kukharenkoite-(La) (Ba2LaC3O9F) was studied in r2SCAN, where its relative change in cell parameter a (%) for a relative volume change of 1% equals 0.30, its percent change in lattice parameter b per 1% change in volume equals 0.27 and its relative change in cell parameter c (%) for a relative volume change of 1% equals 0.39.

Within HSE06+SOC, electrons in CuN3 (I41/amd) is found to have a max. power factor/τ (T = 300 K) of 10 ×10¹⁰ W/(m K² s), a max. power factor/τ (T = 600 K) of 31 ×10¹⁰ W/(m K² s) and a max. power factor/τ (T = 900 K) of 49 ×10¹⁰ W/(m K² s).

Within r2SCAN, SbO2F (Cc, #9) is found to have a cV(298 K) of 0.438 J g⁻¹ K⁻¹.

Free holes in SnHgCu2Te3S (Cm, #8) was studied in r2SCAN+SOC (remark: The undoped crystal's own electrons and holes change the coefficient by 10 μV/K or more up to 10²⁰ per cm³ at 300 K, up to 10²⁰ at 600 K and up to 10²⁰ at 900 K, and the second set's often at heavier doping and lower temperature too. Those values, of which some even have their sign reversed, hang on the overlap, and on giving electrons and holes the same relaxation time. r2SCAN can close a real gap. HSE06 gives these bands a gap of 0.25 eV), where its thermoelectric power at 300 K and a carrier density of 1e+18 cm⁻³ equals 4 μV/K, its thermoelectric power at 300 K and a carrier density of 1e+19 cm⁻³ equals 13 μV/K, its thermoelectric power at 300 K and a carrier density of 1e+20 cm⁻³ equals 54 μV/K and its thermoelectric power at 300 K and a carrier density of 1e+21 cm⁻³ equals 45 μV/K.